Task: estimate the r2SCAN+rVV10 result for CdAlBS4 (I-4).
Answer: atomic volume 20 Å³/atom

Task: estimate the r2SCAN+rVV10 result for Ca4Ga2As2Te3 (R-3m).
Answer: atomic volume 27 Å³/atom

Q: What does r2SCANh give for TlAgZn7Be7S16 (Cm)?
A: The atomic volume is 18 Å³/atom.

Q: What does r2SCAN give for X2-type Dy2SiO5?
A: The atomic volume is 13 Å³/atom.

Q: What does r2SCAN+rVV10 give for BaThSbS (P4/nmm)?
A: The atomic volume is 32 Å³/atom.

Task: estimate the r2SCAN result for ordered NaMg0.75Cd0.25H3 (P-1).
Answer: atomic volume 11 Å³/atom

Task: estimate the rev-vdW-DF2 result for NbO2(NO3) (C2/c).
Answer: atomic volume 13 Å³/atom

Q: What does r2SCAN give for ZrAuCd (Pnma)?
A: The atomic volume is 20 Å³/atom.